Computed values

r²SCAN on HSE06 geometries run on 4H-SiC, (Hᵢ–B_C) defect complex, 4H polytype, charge -1, spin 1/2, on the quasi-cubic site of C, about Cs symmetry, nucleus: C with 4 Si at 1.87 to 1.88 Å, 3.45 Å from the atom with the most spin (remark: this charge is never the stable one; in a test radical the isotropic part was over 25% off the all-electron value) finished: isotropic ¹³C hyperfine coupling a = 44.6 MHz, axial ¹³C hyperfine coupling b (A∥ = a + 2b) = 1.71 MHz
DFT-HSE06 run on HfO2 (space group Pca21), C on O's site, charge +3, spin 1/2, on the O site with 4 Hf at a mean 2.18 Å, about C1 symmetry, nucleus: C with 2 O at 1.39 Å and 3 Hf at 2.25 to 2.74 Å, part of the defect and with the most spin (remark: the electron may be partly the host's own) finished: isotropic ¹³C hyperfine coupling a = 81.1 MHz, axial ¹³C hyperfine coupling b (A∥ = a + 2b) = 65.1 MHz, net spin on the atom (in its Voronoi cell) = 0.578 electrons, net s spin on the atom (in its PAW sphere) = 0.022 electrons, net p spin on the atom (in its PAW sphere) = 0.325 electrons
DFT-HSE06 run on C (space group Fd-3m), interstitial C, charge +1, spin 1/2, about D2 symmetry, nucleus: C with 4 C at 1.55 to 1.58 Å, 2.57 Å from the atom with the most spin, mean of 4 alike finished: isotropic ¹³C hyperfine coupling a = 4.33 MHz, axial ¹³C hyperfine coupling b (A∥ = a + 2b) = 0.91 MHz, net spin on the atom (in its Voronoi cell) = 0.005 electrons, net s spin on the atom (in its PAW sphere) = 0.001 electrons, net p spin on the atom (in its PAW sphere) = 0.001 electrons
DD-PBE0 on HSE06 geometries run on alpha-quartz SiO2 (space group P3221), C on Si's site next to Ga on Si's site, charge 0, spin 1/2, about C1 symmetry, nucleus: C with 3 O at 1.23 to 1.31 Å, part of the defect, 2.56 Å from the atom with the most spin finished: isotropic ¹³C hyperfine coupling a = 0.03 MHz, axial ¹³C hyperfine coupling b (A∥ = a + 2b) = 0.99 MHz, net spin on the atom (in its Voronoi cell) = -0.001 electrons
PBEsol on HSE06 geometries run on wurtzite AlN, (V_N–C_N) defect complex, charge +3, spin 1/2, about Cs symmetry, nucleus: C with 4 Al at 1.89 to 2.08 Å, part of the defect and with the most spin finished: isotropic ¹³C hyperfine coupling a = 27.0 MHz, axial ¹³C hyperfine coupling b (A∥ = a + 2b) = 46.5 MHz, net spin on the atom (in its Voronoi cell) = 0.545 electrons
DD-PBE0 on HSE06 geometries run on baddeleyite (ZrO₂), C_O, charge +3, spin 1/2, on the O site with 3 Zr at a mean 2.09 Å, about C1 symmetry, nucleus: C with 2 O at 1.38 to 1.39 Å and 3 Zr at 2.33 to 2.64 Å, part of the defect and with the most spin finished: isotropic ¹³C hyperfine coupling a = 84.9 MHz, axial ¹³C hyperfine coupling b (A∥ = a + 2b) = 55.3 MHz, net spin on the atom (in its Voronoi cell) = 0.509 electrons
DFT-HSE06 run on zincblende SiGe (space group F4̄3m), Cᵢ, an ordered alloy, charge +1, spin 1/2, about C2v symmetry, nucleus: C with 2 Si at 1.84 Å and 1 Ge at 1.88 Å, part of the defect and with the most spin (remark: sensitive to the k-mesh; rough, as it's sensitive to the k-mesh) finished: isotropic ¹³C hyperfine coupling a = 65.5 MHz, axial ¹³C hyperfine coupling b (A∥ = a + 2b) = 51.9 MHz
PBEsol on HSE06 geometries run on rocksalt MgO, C_O, charge -1, spin 1/2, about D3d symmetry, nucleus: C with 6 Mg at 2.11 Å, part of the defect and with the most spin finished: isotropic ¹³C hyperfine coupling a = 23.2 MHz, axial ¹³C hyperfine coupling b (A∥ = a + 2b) = 57.9 MHz, net spin on the atom (in its Voronoi cell) = 0.667 electrons